Calculated properties

Task: estimate the r²SCAN + Boltzmann transport with a constant mean free path result for LuAu3 (Pmmn) (r2SCAN structure, axes a < c < b) (remark: not checked against measurements).
Answer: transverse orbital magnetoresistance Δρ/ρ (averaged over three axes, with field times mean free path at 100 T nm) 2.8 %, transverse orbital magnetoresistance Δρ/ρ (averaged over three axes, with field times mean free path at 1000 T nm) 63 %, longitudinal orbital magnetoresistance Δρ/ρ (averaged over three axes, with field times mean free path at 100 T nm) 1.2 % and longitudinal orbital magnetoresistance Δρ/ρ (averaged over three axes, with field times mean free path at 1000 T nm) 17 %

Task: estimate the r²SCAN + Boltzmann transport with a constant mean free path result for BaAuSn3 (I4mm) (r²SCAN geometry) (remark: not checked against measurements).
Answer: transverse orbital magnetoresistance Δρ/ρ (averaged over three axes, with field times mean free path at 100 T nm) 1.3 %, transverse orbital magnetoresistance Δρ/ρ (averaged over three axes, with field times mean free path at 1000 T nm) 23 %, longitudinal orbital magnetoresistance Δρ/ρ (averaged over three axes, with field times mean free path at 100 T nm) 0.36 % and longitudinal orbital magnetoresistance Δρ/ρ (averaged over three axes, with field times mean free path at 1000 T nm) 3.7 %